First-principles data

r²SCAN fit to orders run on TlCr5Se8 (C2/m) finished: magnon band width W_mag (fit to spin configurations) = 71 meV, θ_CW (fit to energies of magnetic configurations) = 240 K, D_sw (energy-mapping method) = 71 meV Å²
r²SCAN+U fit to orders run on RbCoF4 (P4/mmm) finished: magnon band width W_mag (fit to spin configurations) = 69 meV, θ_CW (fit to energies of magnetic configurations) = -561 K, spin-wave velocity v_sw from exchange constants fitted to different magnetic orders = 27.8 km s⁻¹, Néel temperature in the mean-field approximation from a fit to the energies of magnetic configurations = 530 K
r²SCAN+U fit to orders run on orthorhombic RbNiFeF6 (Pmmm) finished: magnon band width W_mag (fit to spin configurations) = 80 meV, θ_CW (fit to energies of magnetic configurations) = -357 K, spin-wave velocity v_sw from exchange constants fitted to different magnetic orders = 17.8 km s⁻¹, Néel temperature in the mean-field approximation from a fit to the energies of magnetic configurations = 379 K
r²SCAN+U fit to orders run on cubic Ac2NiMnO6 (Fm-3m) finished: magnon band width W_mag (fit to spin configurations) = 258 meV, θ_CW (fit to energies of magnetic configurations) = 488 K, D_sw (energy-mapping method) = 184 meV Å²
r²SCAN+U fit to orders run on Li2CrCl4 (C2/c) finished: magnon band width W_mag (fit to spin configurations) = 3 meV, θ_CW (fit to energies of magnetic configurations) = -15 K, spin-wave velocity v_sw from exchange constants fitted to different magnetic orders = 1.4 km s⁻¹, Néel temperature in the mean-field approximation from a fit to the energies of magnetic configurations = 19 K
r²SCAN+U fit to orders run on NiHfF6 (R-3) finished: magnon band width W_mag (fit to spin configurations) = 1 meV, θ_CW (fit to energies of magnetic configurations) = -5 K, spin-wave velocity v_sw from exchange constants fitted to different magnetic orders = 0.8 km s⁻¹, Néel temperature in the mean-field approximation from a fit to the energies of magnetic configurations = 4 K
r²SCAN+U fit to orders run on rhombohedral ZnNi2Co2O5 (R-3m) finished: magnon band width W_mag (fit to spin configurations) = 121 meV, θ_CW (fit to energies of magnetic configurations) = -143 K, spin-wave velocity v_sw from exchange constants fitted to different magnetic orders = 16.0 km s⁻¹
r²SCAN+U+rVV10 fit to orders run on cubic KNiCrF6 (F-43m) finished: magnon band width W_mag (fit to spin configurations) = 63 meV, θ_CW (fit to energies of magnetic configurations) = 138 K, D_sw (energy-mapping method) = 69 meV Å²
r²SCAN+U fit to orders run on cubic KCoCl3 (Pm-3m) finished: magnon band width W_mag (fit to spin configurations) = 53 meV, θ_CW (fit to energies of magnetic configurations) = -370 K, spin-wave velocity v_sw from exchange constants fitted to different magnetic orders = 22.6 km s⁻¹, Néel temperature in the mean-field approximation from a fit to the energies of magnetic configurations = 306 K
r²SCAN+U fit to orders run on hexagonal RbMn2Cl5 (P6/mmm) finished: magnon band width W_mag (fit to spin configurations) = 16 meV, θ_CW (fit to energies of magnetic configurations) = -191 K, spin-wave velocity v_sw from exchange constants fitted to different magnetic orders = 7.1 km s⁻¹, Néel temperature in the mean-field approximation from a fit to the energies of magnetic configurations = 160 K
r²SCAN+U fit to orders run on orthorhombic CaMn2O4 (Pbcm) finished: magnon band width W_mag (fit to spin configurations) = 43 meV, θ_CW (fit to energies of magnetic configurations) = -56 K, spin-wave velocity v_sw from exchange constants fitted to different magnetic orders = 7.3 km s⁻¹, Néel temperature in the mean-field approximation from a fit to the energies of magnetic configurations = 222 K
r²SCAN+U fit to orders run on orthorhombic CsNiPdF5 (Imma) finished: magnon band width W_mag (fit to spin configurations) = 11 meV, θ_CW (fit to energies of magnetic configurations) = -18 K, spin-wave velocity v_sw from exchange constants fitted to different magnetic orders = 4.4 km s⁻¹, Néel temperature in the mean-field approximation from a fit to the energies of magnetic configurations = 33 K
r²SCAN+U fit to orders run on monoclinic NaCrF4 (P21/c) finished: magnon band width W_mag (fit to spin configurations) = 2 meV, θ_CW (fit to energies of magnetic configurations) = -11 K, spin-wave velocity v_sw from exchange constants fitted to different magnetic orders = 0.9 km s⁻¹
r²SCAN+U fit to orders run on tetragonal Rb3Mn2Cl7 (I4/mmm) finished: magnon band width W_mag (fit to spin configurations) = 11 meV, θ_CW (fit to energies of magnetic configurations) = -135 K, spin-wave velocity v_sw from exchange constants fitted to different magnetic orders = 5.9 km s⁻¹, Néel temperature in the mean-field approximation from a fit to the energies of magnetic configurations = 113 K
r²SCAN+U fit to orders run on K2Ni2CoF9 (P3m1) finished: magnon band width W_mag (fit to spin configurations) = 114 meV, θ_CW (fit to energies of magnetic configurations) = -422 K, spin-wave velocity v_sw from exchange constants fitted to different magnetic orders = 25.8 km s⁻¹, Néel temperature in the mean-field approximation from a fit to the energies of magnetic configurations = 439 K
r²SCAN+U fit to orders run on tetragonal Mn3Pd2F10 (P-421m) finished: magnon band width W_mag (fit to spin configurations) = 89 meV, θ_CW (fit to energies of magnetic configurations) = -198 K, spin-wave velocity v_sw from exchange constants fitted to different magnetic orders = 5.9 km s⁻¹, Néel temperature in the mean-field approximation from a fit to the energies of magnetic configurations = 311 K
r²SCAN+U fit to orders run on monoclinic SrCrF6 (C2/m) finished: magnon band width W_mag (fit to spin configurations) = 4 meV, θ_CW (fit to energies of magnetic configurations) = 8 K, D_sw (energy-mapping method) = 7 meV Å²
r²SCAN+U fit to orders run on monoclinic bismuth manganite (C2/c) finished: magnon band width W_mag (fit to spin configurations) = 106 meV, θ_CW (fit to energies of magnetic configurations) = 405 K, D_sw (energy-mapping method) = 103 meV Å² [measured: BiMnO3 (monoclinic distorted perovskite): Curie-Weiss temperature 110 K (magnetic susceptibility)]
r²SCAN+U fit to orders run on tetragonal Cs2MnF5 (P4/mmm) finished: magnon band width W_mag (fit to spin configurations) = 19 meV, θ_CW (fit to energies of magnetic configurations) = -147 K, spin-wave velocity v_sw from exchange constants fitted to different magnetic orders = 12.0 km s⁻¹, Néel temperature in the mean-field approximation from a fit to the energies of magnetic configurations = 145 K [measured: Cs2MnF5 (phase not stated): Curie-Weiss temperature -345 K (magnetic susceptibility)]
r²SCAN+U fit to orders run on monoclinic cobalt tetrafluoride (P21/c) finished: magnon band width W_mag (fit to spin configurations) = 16 meV, θ_CW (fit to energies of magnetic configurations) = 44 K, spin-wave velocity v_sw from exchange constants fitted to different magnetic orders = 0.5 km s⁻¹, Néel temperature in the mean-field approximation from a fit to the energies of magnetic configurations = 46 K
r²SCAN+U fit to orders run on cubic perovskite AgNiF3 (Pm-3m) finished: magnon band width W_mag (fit to spin configurations) = 78 meV, θ_CW (fit to energies of magnetic configurations) = -325 K, spin-wave velocity v_sw from exchange constants fitted to different magnetic orders = 26.9 km s⁻¹, Néel temperature in the mean-field approximation from a fit to the energies of magnetic configurations = 303 K
r²SCAN+U fit to orders run on NiSO4 (Cmcm) finished: magnon band width W_mag (fit to spin configurations) = 14 meV, θ_CW (fit to energies of magnetic configurations) = -41 K, spin-wave velocity v_sw from exchange constants fitted to different magnetic orders = 5.8 km s⁻¹, Néel temperature in the mean-field approximation from a fit to the energies of magnetic configurations = 35 K [measured: Curie-Weiss temperature -79 K (Curie-Weiss fit to paramagnetic susceptibility)]
r²SCAN+U fit to orders run on tetragonal KVCl2F2 (P4/mbm) finished: magnon band width W_mag (fit to spin configurations) = 6 meV, θ_CW (fit to energies of magnetic configurations) = -4 K, spin-wave velocity v_sw from exchange constants fitted to different magnetic orders = 1.9 km s⁻¹, Néel temperature in the mean-field approximation from a fit to the energies of magnetic configurations = 16 K
r²SCAN+U fit to orders run on tavorite-type vanadium fluorophosphate finished: magnon band width W_mag (fit to spin configurations) = 12 meV, θ_CW (fit to energies of magnetic configurations) = 13 K, D_sw (energy-mapping method) = 15 meV Å²
r²SCAN+U fit to orders run on perovskite potassium cobalt fluoride (Pm-3m) finished: magnon band width W_mag (fit to spin configurations) = 33 meV, θ_CW (fit to energies of magnetic configurations) = -207 K, spin-wave velocity v_sw from exchange constants fitted to different magnetic orders = 11.8 km s⁻¹, Néel temperature in the mean-field approximation from a fit to the energies of magnetic configurations = 193 K [measured: Curie-Weiss temperature -125 K]
r²SCAN+U fit to orders run on monoclinic MnSe2O5 (C2/c) finished: magnon band width W_mag (fit to spin configurations) = 1 meV, θ_CW (fit to energies of magnetic configurations) = -9 K, spin-wave velocity v_sw from exchange constants fitted to different magnetic orders = 0.9 km s⁻¹, Néel temperature in the mean-field approximation from a fit to the energies of magnetic configurations = 11 K
r²SCAN+U fit to orders run on tetragonal Ba2NiF6 (I4/mmm) finished: magnon band width W_mag (fit to spin configurations) = 48 meV, θ_CW (fit to energies of magnetic configurations) = -193 K, spin-wave velocity v_sw from exchange constants fitted to different magnetic orders = 21.1 km s⁻¹, Néel temperature in the mean-field approximation from a fit to the energies of magnetic configurations = 187 K
r²SCAN+U fit to orders run on KFeF3 (Cmmm) finished: magnon band width W_mag (fit to spin configurations) = 21 meV, θ_CW (fit to energies of magnetic configurations) = -174 K, spin-wave velocity v_sw from exchange constants fitted to different magnetic orders = 7.7 km s⁻¹
r²SCAN+U fit to orders run on monoclinic cobalt trifluoride (C2/c) finished: magnon band width W_mag (fit to spin configurations) = 69 meV, θ_CW (fit to energies of magnetic configurations) = -563 K, spin-wave velocity v_sw from exchange constants fitted to different magnetic orders = 22.7 km s⁻¹, Néel temperature in the mean-field approximation from a fit to the energies of magnetic configurations = 525 K
r²SCAN+U fit to orders run on monoclinic CoFeF6 (P21/c) finished: magnon band width W_mag (fit to spin configurations) = 77 meV, θ_CW (fit to energies of magnetic configurations) = -569 K, spin-wave velocity v_sw from exchange constants fitted to different magnetic orders = 21.5 km s⁻¹, Néel temperature in the mean-field approximation from a fit to the energies of magnetic configurations = 552 K
r²SCAN+rVV10 fit to orders run on beta-MnS (F-43m) finished: magnon band width W_mag (fit to spin configurations) = 69 meV, θ_CW (fit to energies of magnetic configurations) = -1455 K [measured: Curie-Weiss temperature -982 K (β)]
r²SCAN+U fit to orders run on Tl2NiMnCl6 (P4/mmm) finished: magnon band width W_mag (fit to spin configurations) = 104 meV, θ_CW (fit to energies of magnetic configurations) = -255 K, spin-wave velocity v_sw from exchange constants fitted to different magnetic orders = 12.9 km s⁻¹, Néel temperature in the mean-field approximation from a fit to the energies of magnetic configurations = 336 K